| Compound | Case | Functional | Remark | Segregation energy vs. lowest-energy bulk site in Ru (E_seg < 0: bound) [eV] |
|---|---|---|---|---|
| interstitial F at the asymmetric 70° grain boundary (10 -6 -4 1)/(8 -6 -2 -9) in hcp Ru | site ranked 11 of 79 from the most stable by a learned potential, 0.99 solute atoms per nm² | DFT-PBEsol | not checked against measurements | -2.20 |